Computed values

Q: What does PBEsol+DMFT give for ZnCoHf4 (space group P4/mmm, #123)?
A: The largest lasting magnetic moment of any d shell in the paramagnetic regime is 0.408 Bohr magnetons, the highest instantaneous on-site magnetic moment of the d electrons is 1.470 Bohr magnetons and the mass enhancement m*/m is 1.318.

Q: What does PBEsol+DMFT give for Ti2GeAsTe2 (space group P-4m2, #115) (at the lattice parameters of Ti2SiAsTe2)?
A: The largest lasting magnetic moment of any d shell in the paramagnetic regime is 0.112 Bohr magnetons, the highest instantaneous on-site magnetic moment of the d electrons is 1.616 Bohr magnetons and the mass enhancement m*/m is 1.149.

Task: estimate the PBEsol+DMFT result for V3Ta2HfC6 (space group P4/mmm, #123).
Answer: largest lasting magnetic moment of any d shell in the paramagnetic regime 0.250 Bohr magnetons, highest instantaneous on-site magnetic moment of the d electrons 1.790 Bohr magnetons and mass enhancement m*/m 1.210

Task: estimate the PBEsol+DMFT result for TiAl2MgO6 (space group R3, #146) (uniaxial [0001] strain of -2.4%).
Answer: largest lasting magnetic moment of any d shell in the paramagnetic regime 0.000 Bohr magnetons and highest instantaneous on-site magnetic moment of the d electrons 1.157 Bohr magnetons